Simulation summary

Task: estimate the DFT-r2SCAN result for Mo3TcC4 (P-6m2).
Answer: density ρ 8.84 g/cm³, energy above the convex hull of competing phases 8 meV atom⁻¹, cohesive energy (E_coh) 6.82 eV/atom and density of states at the Fermi energy 0.22 per eV per atom

Q: What does HSE06+D3 give for triclinic PdLi₂Cl₆ (P1̄)?
A: The formation energy per atom is -1.2 eV/atom.

Q: What does r2SCAN+rVV10 give for the orthorhombic WV (110) surface (Cmmm)?
A: The E_surf is 3.8 J m-2.

Task: estimate the band alignment in G0W0 (on r2SCAN's bands) result for a (100) slab of orthorhombic UO₂Br₂ (uranyl bromide) (Cmce).
Answer: IP (G0W0) 9.22 eV and one-shot GW electron affinity at the most stable facet 4.52 eV